Q: What does detailed balance with unit sticking on RPBE//rev-vdW-DF2 give for AlH2(acac) adsorbed on Ir(111) (acac: acetylacetonate) (remark: the same calculation in rev-vdW-DF2 missed its lab check on binding energies; a bond is so stretched that an adsorbate may be little more than its pieces)?
A: The log10 of the desorption rate constant in s⁻¹ at 200 °C is -10.3, the log10 of the desorption rate constant in s⁻¹ at 300 °C is -5.4 and the log10 of the desorption rate constant in s⁻¹ at 400 °C is -2.1.

Q: What does detailed balance with unit sticking on optB88-vdW//rev-vdW-DF2 give for AlH2Cp adsorbed on Al-terminated θ-CuAl2(001) (remark: the same calculation in rev-vdW-DF2 missed its lab check on binding energies)?
A: The log10 of the desorption rate constant in s⁻¹ at 200 °C is -0.6, the log10 of the desorption rate constant in s⁻¹ at 300 °C is 2.5 and the log10 of the desorption rate constant in s⁻¹ at 400 °C is 4.6.

Q: What does detailed balance with unit sticking on RPBE//rev-vdW-DF2 give for MoOI* on Mo(110) (remark: the same calculation in rev-vdW-DF2 missed its lab check on binding energies)?
A: The log10 of the desorption rate constant in s⁻¹ at 200 °C is -32.6, the log10 of the desorption rate constant in s⁻¹ at 300 °C is -23.6 and the log10 of the desorption rate constant in s⁻¹ at 400 °C is -17.4.

Task: estimate the detailed balance with unit sticking on r²SCAN+rVV10//rev-vdW-DF2 result for CH₃CH₂CH₃ adsorbed on the TiSi₂ (131) facet terminated by silicon and titanium (C54 structure, a axis shortest, c axis longest) (remark: the same calculation in rev-vdW-DF2 missed its lab check on binding energies).
Answer: log10 of the desorption rate constant in s⁻¹ at 200 °C 8.3, log10 of the desorption rate constant in s⁻¹ at 300 °C 9.6 and log10 of the desorption rate constant in s⁻¹ at 400 °C 10.4

Task: estimate the detailed balance with unit sticking on r²SCAN+rVV10//rev-vdW-DF2 result for SiCl3CH2CHCH2 adsorbed on Si-terminated PtSi(011) (axes b < a < c) (remark: the same calculation in rev-vdW-DF2 missed its lab check on binding energies).
Answer: log10 of the desorption rate constant in s⁻¹ at 200 °C -2.5, log10 of the desorption rate constant in s⁻¹ at 300 °C 1.3 and log10 of the desorption rate constant in s⁻¹ at 400 °C 3.9

Q: What does detailed balance with unit sticking on optB88-vdW//rev-vdW-DF2 give for AlH(CH3)F adsorbed on Al-terminated RuAl(100) (remark: the same calculation in rev-vdW-DF2 missed its lab check on binding energies)?
A: The log10 of the desorption rate constant in s⁻¹ at 200 °C is -6.2, the log10 of the desorption rate constant in s⁻¹ at 300 °C is -1.9 and the log10 of the desorption rate constant in s⁻¹ at 400 °C is 1.0.

Task: estimate the detailed balance with unit sticking on optB88-vdW//rev-vdW-DF2 result for SiH(CH3)3 adsorbed on Cu(111) (remark: the same calculation in rev-vdW-DF2 missed its lab check on binding energies).
Answer: log10 of the desorption rate constant in s⁻¹ at 200 °C 9.1, log10 of the desorption rate constant in s⁻¹ at 300 °C 10.1 and log10 of the desorption rate constant in s⁻¹ at 400 °C 10.8

Q: What does detailed balance with unit sticking on r²SCAN+rVV10//rev-vdW-DF2 give for the Al(N,N'-dimethylacetamidinate)Cl₂ fragment on Al/Co-terminated CoAl(110) (Me-amd: N,N'-dimethylacetamidinate) (remark: the same calculation in rev-vdW-DF2 missed its lab check on binding energies; the slab's lower magnetic state isn't used)?
A: The log10 of the desorption rate constant in s⁻¹ at 200 °C is -4.0, the log10 of the desorption rate constant in s⁻¹ at 300 °C is 0.3 and the log10 of the desorption rate constant in s⁻¹ at 400 °C is 3.3.

Q: What does detailed balance with unit sticking on rev-vdW-DF2 give for SiH₂Cl₂/CoSi₂(110) with mixed Co/Si termination (remark: this method missed its lab check on binding energies; some starts fell apart, so it may be short-lived)?
A: The log10 of the desorption rate constant in s⁻¹ at 200 °C is 12.0, the log10 of the desorption rate constant in s⁻¹ at 300 °C is 12.6 and the log10 of the desorption rate constant in s⁻¹ at 400 °C is 13.0.

Task: estimate the detailed balance with unit sticking on r²SCAN+rVV10//rev-vdW-DF2 result for NH₃ adsorbed on Si-terminated t-MoSi₂(112) (remark: the same calculation in rev-vdW-DF2 missed its lab check on binding energies).
Answer: log10 of the desorption rate constant in s⁻¹ at 200 °C 4.9, log10 of the desorption rate constant in s⁻¹ at 300 °C 6.7 and log10 of the desorption rate constant in s⁻¹ at 400 °C 8.0

Q: What does detailed balance with unit sticking on optB88-vdW//rev-vdW-DF2 give for CH₃* on Ru(101̄5) (remark: the same calculation in rev-vdW-DF2 missed its lab check on binding energies)?
A: The log10 of the desorption rate constant in s⁻¹ at 200 °C is -10.1, the log10 of the desorption rate constant in s⁻¹ at 300 °C is -5.6 and the log10 of the desorption rate constant in s⁻¹ at 400 °C is -2.4.

Task: estimate the detailed balance with unit sticking on optB88-vdW//rev-vdW-DF2 result for SiCl2I2 adsorbed on Co/Si-terminated CoSi(100) (remark: the same calculation in rev-vdW-DF2 missed its lab check on binding energies; an adsorbed state has a lower form, perhaps behind a barrier).
Answer: log10 of the desorption rate constant in s⁻¹ at 200 °C 2.2, log10 of the desorption rate constant in s⁻¹ at 300 °C 4.8 and log10 of the desorption rate constant in s⁻¹ at 400 °C 6.5

Q: What does detailed balance with unit sticking on rev-vdW-DF2 give for W(C₆H₆)₂* on W(110) (remark: this method missed its lab check on binding energies)?
A: The log10 of the desorption rate constant in s⁻¹ at 200 °C is -4.7, the log10 of the desorption rate constant in s⁻¹ at 300 °C is -1.1 and the log10 of the desorption rate constant in s⁻¹ at 400 °C is 1.4.

Task: estimate the detailed balance with unit sticking on r²SCAN+rVV10//rev-vdW-DF2 result for Co(Me-amd)2 adsorbed on Co(0001) (Me-amd: N,N'-dimethylacetamidinate) (remark: the same calculation in rev-vdW-DF2 missed its lab check on binding energies; its magnetic state may differ from rev-vdW-DF2's; may be bound too weakly, as this method favours another spin).
Answer: log10 of the desorption rate constant in s⁻¹ at 200 °C -12.3, log10 of the desorption rate constant in s⁻¹ at 300 °C -5.8 and log10 of the desorption rate constant in s⁻¹ at 400 °C -1.3

Task: estimate the detailed balance with unit sticking on RPBE//rev-vdW-DF2 result for EtCpH adsorbed on Ni/Si-terminated NiSi(010) (axes b < a < c) (EtCpH: 1-ethylcyclopentadiene) (remark: the same calculation in rev-vdW-DF2 missed its lab check on binding energies).
Answer: log10 of the desorption rate constant in s⁻¹ at 200 °C 10.6, log10 of the desorption rate constant in s⁻¹ at 300 °C 12.1 and log10 of the desorption rate constant in s⁻¹ at 400 °C 13.2

Task: estimate the detailed balance with unit sticking on optB88-vdW//rev-vdW-DF2 result for Al(C₂H₅)₂(acetylacetonate) adsorbed on Al/Ni-terminated NiAl(110) (acac: acetylacetonate) (remark: the same calculation in rev-vdW-DF2 missed its lab check on binding energies).
Answer: log10 of the desorption rate constant in s⁻¹ at 200 °C 8.9, log10 of the desorption rate constant in s⁻¹ at 300 °C 11.0 and log10 of the desorption rate constant in s⁻¹ at 400 °C 12.4